{"compound": "L12 TiRh₃", "system": "(111)-oriented surface, 6.6 Å film", "method": "r2SCAN+SOC", "DOS within ~0.2 eV of EF [states/eV per atom]": 1.159}
{"compound": "FeRh2Al8", "system": "(001) film, about 11 Å thick (on the ordered crystal's own axes), with In for the outermost Al", "method": "vdW-DF-C09", "DOS within ~0.2 eV of EF [states/eV per atom]": 0.376}
{"compound": "CuClI", "space_group": "P-1", "method": "DFT (r2SCAN)", "DOS within ~0.2 eV of EF [states/eV per atom]": 0.565}
{"compound": "tetragonal Sc₃Ru₂Pt", "space_group": "P4/mmm, tetragonal", "system": "(101)-oriented surface, 12.2 Å film", "method": "HSEsol", "DOS within ~0.2 eV of EF [states/eV per atom]": 0.341}